Computed values

Within rev-vdW-DF2//r²SCAN+rVV10, trichloro(cyclopentadienyl)hafnium adsorbed on a full inhibitor layer of butanethiol (bound by BuSH → C4H9* + S* + ½ H2; 2.7 per nm²), less one molecule per cell, on clean (110) facet of W (1.48 nm² periodic slab model) (remark: not checked against measurements) is found to have a molecular adsorption energy (negative if bound) of -1.63 eV.
an isolated slab with 8 metal-atom layers built from bulk ferroelectric Pca21 ZrO2 in the (101) orientation (polar direction c, N-for-O substitution on the positive side and F-for-O on the negative side, each at 1 per 37 Å²) was studied in r²SCAN+rVV10 (remark: not checked against measurements), where its mean cation Bader charge in cation layer 1 (counted from the polarization's positive face) equals 2.54 e, its mean cation Bader charge in cation layer 2 (counted from the polarization's positive face) equals 2.61 e, its mean cation Bader charge in cation layer 3 (counted from the polarization's positive face) equals 2.65 e, its mean cation Bader charge in cation layer 4 (counted from the polarization's positive face) equals 2.68 e, its mean cation Bader charge in cation layer 5 (counted from the polarization's positive face) equals 2.68 e and its mean cation Bader charge in cation layer 6 (counted from the polarization's positive face) equals 2.68 e.
The reaction OH(surface) + 1/2 F2(g) → F(surface) + 1/2 O2(g) + 1/2 H2(g) on amorphous HfO2 after F-for-OH substitution at 6.7 nm⁻², from an initial OH coverage of 6.7 nm⁻² (in-plane supercell area: 1.20 nm2) was studied in HSE06//r²SCAN+rVV10 (remark: not checked against measurements; a rebuilt layer, which a real surface needn't reach; one patch of a glass that a learned potential made), where its mean reaction energy (from zero up to this coverage) equals -0.70 eV.
An In atom (neighbours O at 2.11, 2.20, 2.22 and 2.49 Å; nearest metal Zn at 2.80 Å; 3.05 Å from the defect) with the most spin in its sphere at an O vacancy holding one H (charge 0; as H on metal; the missing O was bonded to 2 In and 2 Zn; nearest metals Zn at 1.7 Å, Zn at 1.7 Å, In at 2.7 Å, Ga at 3.0 Å and In at 3.2 Å) in a-InGaZnO4 (cooling rate 270 K/ps) was studied in HSE06 on r²SCAN geometries (remark: not checked against measurements; a learned potential made the glass; the structure isn't a minimum in HSE06; it may ionize in a larger cell; this method's Ga and In couplings were 30 to 70% too small in two measured radicals; the isotropic part lacks core polarization; this form is never the stable one in HSE06), where its isotropic ¹¹⁵In hyperfine coupling equals 6205 MHz, its principal ¹¹⁵In hyperfine value (smallest in size) equals 6114 MHz, its principal ¹¹⁵In hyperfine value (middle in size) equals 6121 MHz and its principal ¹¹⁵In hyperfine value (largest in size) equals 6378 MHz.
Within HSE06 ΔSCF on r²SCAN+rVV10 geometries, a surface Al atom (bonded to 3 O, and to Cl of the adsorbate; 0.4 Å above the adsorbate-free surface's top heavy atom) beside reacted BCl3 (split into BCl2 (on Al and O) and Cl (on Al)) on clean (0001)-oriented α-Al2O3 surface (adsorbate coverage of 0.73 per nm²) (remark: its lab check passed, but had no case like this; other products may be lower) is found to have a core-level Al 2p3/2 binding-energy shift (relative to the substrate's own line) of 0.83 eV.
Within r²SCAN+rVV10, atomic N adsorbed on α-quartz SiO2(0001) with 9.7 geminal silanols per nm² (0.70 adsorbates per nm²) (remark: at best metastable, as a reacted form is lower in r2SCAN+rVV10) is found to have a shortest nonbonded distance from adsorbate N to surface Si of 3.46 Å.
Within CCSD(T)//PBE0-D3(BJ), the gas-phase reaction Zr(MeCp)Et3 → Zr(MeCp)HEt2 + C2H4 (remark: not checked against measurements) is found to have a reaction enthalpy at 298 K of 98.1 kJ/mol.
gaseous Zn(iBu)2 was studied in PBE0-D3(BJ), where its Zn-C distance (centre to ligand) equals 1.947 Å, its intrinsic atomic orbital charge on the central Zn equals 1.14 e and its Bader charge on the central Zn equals 0.80 e.
Within r²SCAN+rVV10//rev-vdW-DF2, Ti(N(CH3)2)2Cp adsorbed on Al-terminated Al3Ti(110) (remark: the same calculation in rev-vdW-DF2 missed its lab check; may include the slab's own magnetism) is found to have a formation energy (against Ti(s), CH4(g), NH3(g) and H2(g)) of 6.85 eV.
Within DD-PBE0 on r²SCAN+rVV10 geometries, TiO2 (anatase, 8 f.u.) with Ga on 2 of the Ti sites and Cl on 2 of the O sites (most stable configuration found, fully relaxed cell, P21 symmetry) (remark: not checked against measurements; the anatase cell is probably only metastable) is found to have a calculated band gap of 3.83 eV.
ion-pair production in the gas phase (e + HSO2 → SO2⁺ + H⁻ + e) was studied in r²SCAN-D4//ωB97X-D3(BJ) (remark: not checked against measurements), where its thermochemical threshold energy at 0 K equals 12.35 eV.
Interstitial Mo in AlSb in F-43m was studied in r²SCAN+rVV10 with HSE06 band edges (remark: a lower state may be missing; a charge may not be stable), where its highest stable charge equals 2 e.
Ce-substituted HfO2 (monoclinic, P21/c) with a Ce cation fraction of 6.25% (polar-phase (111) in-plane lattice, ε∥ = 0%, this phase in its lowest-energy epitaxial orientation, single quasirandom Hf30Ce2O64 supercell) was studied in DFT (r2SCAN) (remark: not checked against measurements; the monoclinic phase is strongly distorted), where its shortest edge of the pseudocubic cell equals 5.078 Å, its middle edge of the pseudocubic cell equals 5.199 Å and its longest edge of the pseudocubic cell equals 5.427 Å.
Within r²SCAN with spin–orbit coupling, LaIrGe3 in I4mm, No. 107 (at the r2SCAN equilibrium geometry) is found to have a ballistic conductance per area (across the (001) plane) of 0.358 ×10¹⁵ S/m², a ballistic conductance per area (across the (100) plane) of 0.297 ×10¹⁵ S/m², a ballistic conductance per area (across the (110) plane) of 0.288 ×10¹⁵ S/m², a ballistic conductance per area (across the (101) plane) of 0.319 ×10¹⁵ S/m² and a ballistic conductance per area (across the (111) plane) of 0.300 ×10¹⁵ S/m².
an isolated pair of neutral Ag and Re atoms (lowest electronic state found, positive if the Re end is positive) was studied in scalar-relativistic r²SCAN, where its dipole moment (0.9 Å apart) equals 2.56 D, its dipole moment (1 Å apart) equals 2.63 D, its dipole moment (1.1 Å apart) equals 2.57 D, its dipole moment (1.2 Å apart) equals 0.79 D, its dipole moment (1.3 Å apart) equals 0.87 D and its dipole moment (1.4 Å apart) equals 1.59 D.
the aqueous conversion of [Sn(OH)4(H2O)2] (distorted octahedral, singlet) to [Sn(OH)4] (tetrahedral, singlet) (water gained or lost referenced to the liquid) was studied in r²SCAN-D4/SMD//B3LYP-D4 with no outer waters (remark: not checked against measurements), where its standard Gibbs energy change at 25 °C equals 22.8 kJ/mol.